AcCuF6 [C2/m], at 10 GPa by HISS → net spin moment 0.00 μ_B/atom
Ba2Ca2SiGeO8 [Pm] by HSE06 → formation energy per atom -2.81 eV per atom
Li3NbO4 [I4/mmm] by GLLB-SC → calculated direct band gap 3.310 eV
KNCO [R3m] by LDA → formation energy per atom -1.11 eV per atom
Cd2HgZn2Te5 [R3m] by PBEsol → C33 81.67 GPa, C44 14.32 GPa, isotropic Poisson ratio (VRH) 0.331, polycrystalline longitudinal sound velocity 3.252 km/s, transverse acoustic velocity vT in polycrystalline form 1.636 km/s, elastic-constant Debye temperature TD 172.7 K
B6Ge [R-3m] by HISS (remark: without LO-TO splitting) → maximum zone-center phonon frequency (no LO-TO splitting) 1039 cm-1
Nb2Ru [P-3m1] by HISS (remark: without LO-TO splitting) → maximum zone-center phonon frequency (no LO-TO splitting) 265 cm-1
Ca2Mg4Te3S3 [C2/m] by r2SCAN → ⟨ε∞⟩ 5.764, long-wavelength refractive index n∞ averaged over polarisation directions 2.401
ZnLuGaSe2STe [P1] by PET-MAD-S 1.6 (machine-learned potential) → GH 13.16 GPa, Young's modulus (Voigt–Reuss–Hill average) 34.69 GPa, isotropic Poisson ratio (VRH) 0.318, polycrystalline longitudinal sound velocity 2.994 km/s, transverse acoustic velocity vT in polycrystalline form 1.547 km/s, elastic-constant Debye temperature TD 171.7 K
BiMoN3 [Cmcm], using the YMoN3 cell parameters by r2SCAN → frequency of the lowest Γ-point optical mode (negative values denote imaginary frequencies) 38.92 cm-1
BaNiRhP2 [I-4m2] by PBEsol (remark: without LO-TO splitting) → maximum zone-center phonon frequency (no LO-TO splitting) 368 cm-1
SrNi2In3 [P6/mmm] by PET-OMat-S (machine-learned potential) (remark: without LO-TO splitting) → maximum zone-center phonon frequency (no LO-TO splitting) 212 cm-1
CsZnSb [P-6m2] by LAK → hole effective mass (harmonic mean over directions) 0.130 mₑ
BaMgB2O5 [C2], +0.5% biaxial strain parallel to (100) by PBEsol → calculated direct band gap 4.713 eV
Ag2HgSnS2Te2 [Fmm2] by r2SCAN (remark: without LO-TO splitting) → maximum zone-center phonon frequency (no LO-TO splitting) 295 cm-1
CuGaAl [F-43m] by LDA (remark: without LO-TO splitting) → maximum zone-center phonon frequency (no LO-TO splitting) 272 cm-1
KGaTe2 [I4/mcm] by r2SCAN → frequency of the lowest Γ-point optical mode (negative values denote imaginary frequencies) 60.70 cm-1
HfSc2B6 [P6/mmm] by MACE-MPA-0 (machine-learned potential) (remark: without LO-TO splitting) → maximum zone-center phonon frequency (no LO-TO splitting) 744 cm-1
HgAl4Sb4S [R3m] by PBEsol → formation energy per atom -0.18 eV per atom
Mo3Ru [P4/mmm], using the Ta3Ru cell parameters by HSE12s+SOC → N(E) within ~0.2 eV of EF 0.968 states/eV per atom, average vF 3.717 10⁵ m/s
InAl2P2Sb [Imm2] by CAM-B3LYP → calculated direct band gap 3.586 eV
SrRuTeO6 [P312], pressure: 20 GPa by vdW-DF2 → average volume per atom 12.8 Å^3/atom
SnSi2 [I41/amd], -2.25% biaxial strain in the (001) plane by r2SCAN → a-axis length 4.008 Å, cell length c 17.85 Å, volumetric mass density 4.050 g/cm^3, average nearest-neighbor distance 2.439 Å, smallest first-neighbour distance of silicon 2.380 Å, distance from Si to its farthest first-shell neighbor 2.558 Å
CdB2GeO6 [R-3], on the lattice of MgB2GeO6 by r2SCAN → static k value 8.4